DFT results

Compound  Space group  System  Theory  Density of states effective mass of holes calculated with the HSE06 hybrid functional [m0]
BeGeN₂  Pmc2₁  carriers: holes  HSE06 with spin-orbit coupling where it matters, at 300 K  1.19
ZnBeSe₂  I4̄2d  -  HSE06 with spin-orbit coupling where it matters, at 300 K  0.86
MgInPSe  Pmn2₁  -  HSE06 with spin-orbit coupling where it matters, at 300 K  1.13
MgGeN₂  I4̄2d  -  HSE06 with spin-orbit coupling where it matters, at 300 K  1.05
ordered In₀.₂₅Ga₀.₇₅N  P4̄3m  -  HSE06 with spin-orbit coupling where it matters, at 300 K  2.80
ZnAl2As2Te  Cmc21  carriers: holes  HSE06 with spin-orbit coupling where it matters, at 300 K  0.46